{"compound": "Fe2Zn", "space_group": "Cmcm", "method": "r2SCAN", "E_f [eV atom⁻¹]": 0.04}